First-principles data

a CoSi (110) [P2₁3]/Te (101̄0) [P3₁21] junction was studied in r2SCAN+rVV10 (remark: this method failed a lab check: work of separation), where its ideal work of separation (W_sep) equals 1.19 J m⁻².

a CoSi₂ (111) [Fm3̄m] contact to Li₂CN₂ (101) [I4/mmm] was studied in r2SCAN+rVV10 with HSE06 band edges (remark: this method failed a lab check: a barrier's change between two metals on one substrate), where its electron injection barrier equals 2.61 eV and its hole injection barrier equals 2.31 eV.

Within r²SCAN, a Sc₃Al gate electrode on HfO₂ (remark: a learned potential made the glass; this method failed a lab check: effective work function on HfO₂) is found to have an effective work function of 3.37 eV.

Within r2SCAN+rVV10, a NbAs₂ (101̄) [C2/m]/SrS (100) [Fm3̄m] junction is found to have a shortest nearest-neighbor distance across the interface of 3.07 Å and an interface dipole of 0.719 eV.

a Si₃Ge (112) [P4̄m2] [diamond structure (110)]/IrSb₃ (110) [Im3̄] junction was studied in r2SCAN+rVV10, where its shortest nearest-neighbor distance across the interface equals 2.37 Å.

monoclinic Ba3 S7 Sn2 (space group P2₁/c) was studied in r2SCAN+rVV10, where its modulus of rigidity equals 16 GPa and its elastic modulus equals 41 GPa.

Within r2SCAN+rVV10, a Ca₂V₂O₇ (001) [P1̄]/MoSe₂ (0001) [P6₃/mmc] junction is found to have an ideal work of separation (W_sep) of 0.353 J m⁻², a shortest nearest-neighbor distance across the interface of 2.92 Å and an interface dipole of -0.00284 eV.

Within r2SCAN+rVV10, a RbI (110) [Fm3̄m]/SnSe₂ (0001) [P3̄m1] junction is found to have an ideal work of separation (W_sep) of 0.214 J m⁻², a shortest nearest-neighbor distance across the interface of 3.57 Å and an interface dipole of -0.405 eV.

a BaTiO₃ (110) [P4mm]/HfO₂ (110) [Fm3̄m] junction was studied in r2SCAN+rVV10, where its ideal work of separation (W_sep) equals 1.99 J m⁻², its shortest nearest-neighbor distance across the interface equals 1.93 Å and its interface dipole equals -0.0878 eV.

a VNi₃ (101) [I4/mmm] contact to CdSe (110) [F4̄3m] was studied in r2SCAN+rVV10 with HSE06 band edges (remark: this method failed a lab check: a barrier's change between two metals on one substrate), where its electron injection barrier equals -0.305 eV and its hole injection barrier equals 1.70 eV.

Within r2SCAN+rVV10, Fm-3m Ni(111) on R-3 MgPSe3(0001) is found to have a shortest nearest-neighbor distance across the interface of 2.20 Å and an interface dipole of -0.128 eV.

a film of GaSe (0001) [P6₃/mmc] on SrZn₂As₂ (0001) [P3̄m1] was studied in r2SCAN+rVV10 with HSE06 band edges, where its valence-band offset (GaSe minus SrZn₂As₂) equals -0.941 eV and its conduction-band offset (GaSe minus SrZn₂As₂) equals -0.235 eV.

a BaB₂Se₆ (001) [Cmce]/SnO (001) [P4/nmm] junction was studied in r2SCAN+rVV10, where its ideal work of separation (W_sep) equals 0.217 J m⁻², its shortest nearest-neighbor distance across the interface equals 3.81 Å and its interface dipole equals 0.0443 eV.

Within r2SCAN+rVV10 with HSE06 band edges, a film of KF (100) [Fm3̄m] on MnTiO₃ (0001) [R3̄] is found to have a valence-band offset (KF minus MnTiO₃) of -3.91 eV and a conduction-band offset (KF minus MnTiO₃) of 1.13 eV.

a film of Ba₂SnO₄ (001) [I4/mmm] on TiO₂ (100) [P4₂/mnm], coincidence cell 2 was studied in r2SCAN+rVV10 with HSE06 band edges, where its valence-band offset (Ba₂SnO₄ minus TiO₂) equals 2.16 eV and its conduction-band offset (Ba₂SnO₄ minus TiO₂) equals 3.20 eV.

Within HSE06+SOC, an InAs/InGaAs (In content 75%) heterostructure, strained to In₀.₆₈₇₅Ga₀.₃₁₂₅As (001) is found to have a conduction-band offset (In₀.₇₅Ga₀.₂₅As minus InAs) of 0.0365 eV, a valence-band offset (InAs minus In₀.₇₅Ga₀.₂₅As) of 0.0767 eV, a calculated bandgap of InAs of 0.318 eV and a calculated bandgap of In₀.₇₅Ga₀.₂₅As of 0.431 eV.

a Pt (111) [Fm3̄m]/SrBi₂O₄ (100) [C2/m] junction was studied in r2SCAN+rVV10, where its shortest nearest-neighbor distance across the interface equals 2.11 Å and its interface dipole equals 2.27 eV.

Within r2SCAN+rVV10 with HSE06 band edges, a film of Li₂Se (111) [Fm3̄m] on Ba₂ZrO₄ (001) [I4/mmm] is found to have a valence-band offset (Li₂Se minus Ba₂ZrO₄) of 1.01 eV and a conduction-band offset (Li₂Se minus Ba₂ZrO₄) of 0.0747 eV.

Ni3Sn-type Ti₃In was studied in r²SCAN, where its formation energy per atom equals -0.18 eV/atom.

Within r2SCAN+rVV10 with HSE06 band edges, a film of NaF (100) [Fm3̄m] on TmNiSb (100) [F4̄3m] (remark: 4f levels left out) is found to have a valence-band offset (NaF minus TmNiSb) of -6.92 eV and a conduction-band offset (NaF minus TmNiSb) of 1.53 eV.

Within r2SCAN+rVV10, Co (0001)/SrO (110) (rock salt type) (remark: this method failed a lab check: a work of adhesion's change between two substrates) is found to have a separation work of 1.55 J m⁻², a work of adhesion (limited to the metal's work of cohesion) of 1.55 J m⁻² and an angle of contact of 113 degrees.

Within HSE06 with r2SCAN's spin-orbit shift, a SnS/SnSe₂ heterobilayer (remark: unreliable, as it has next to no gap) is found to have a calculated bandgap of SnSe₂ of 1.45 eV and a calculated bandgap of SnS of 2.13 eV.

a RuAl (111) [Pm3̄m] contact to GaSe (0001) [P6̄m2] was studied in r2SCAN+rVV10 with HSE06 band edges (remark: this method failed a lab check: a barrier's change between two metals on one substrate), where its electron injection barrier equals 0.674 eV and its hole injection barrier equals 1.11 eV.

Within r2SCAN+rVV10, a Ba₃As₁₄ (010) [P2₁/c]/In₂O₃ (110) [Ia3̄] junction is found to have an ideal work of separation (W_sep) of 0.801 J m⁻², a shortest nearest-neighbor distance across the interface of 2.47 Å and an interface dipole of 0.626 eV.